Computed values

crystal	system	theory	remark	result
N on O's site near the interface of SiO2 on Si3N4	5.2 Å into the amorphous SiO2 from interface 2, at a site bonded to 2 Si	HISS	one site in one model; one charge is only metastable; the same calculation in HSE06 missed its lab check	Fermi level above the amorphous Si3N4 VBM at which charge states +1 and 0 have equal formation energy -0.93 eV
N dangling bond (backed by two Si) near the interface of Si3N4 on GaN(1-100)	3.4 Å into the amorphous Si3N4 from interface 2	HSE06	one site in one model; this method missed its lab check	Fermi level above the amorphous Si3N4 VBM at which charge states 0 and -1 have equal formation energy 1.34 eV; E_C − E_t (0/-1, a-Si3N4) 3.11 eV
nitrogen vacancy near the a-Al2O3/a-Si3N4 interface	5.2 Å into the amorphous Si3N4 from interface 2, at a site bonded to 3 Si	TASK	one site in one model; the defect moves or rebonds away from this site; its rebonding leaves an atom further out short of a bond; not converged with the cell's size; the same calculation in HSE06 missed its lab check	Fermi level above the amorphous Si3N4 VBM at which charge states +3 and -1 have equal formation energy 2.09 eV